substrate-free ZrO2 film with a thickness of 6 cation layers, cut parallel to the (010) plane of the polar Pca21 crystal, clean slab at +1.5% equibiaxial strain, polar axis along [001] by one-shot HSE06 on r²SCAN+rVV10 orbitals and geometries (remark: not checked against measurements) -> energy of the equally strained crystal that it was cut from relative to the bulk monoclinic (P21/c) phase without strain 82.4 meV per cation